Calculated properties

Compound, Theory, Distance to the nearest Ir atom (at the easiest hop's saddle) [Å], Height above the clean surface's outermost atom (at the easiest hop's saddle) [Å], Bader charge (at the easiest hop's saddle) [e], Magnitude of its Hirshfeld spin moment (at the easiest hop's saddle) [μB]
a single Co adatom on Ir(110), DFT-PBEsol, 2.33, 1.15, 0.39, 2.02